Simulation summary

When monoclinic AgPO4 (C2/c, #15) is calculated with r²SCAN, the effective mass of holes in a direction inclined at 4° to [10−1] is 1.9 m0, the effective mass of holes in a direction inclined at 6° to [101] is 10 m0 and the b-axis hole effective mass is 12 m0.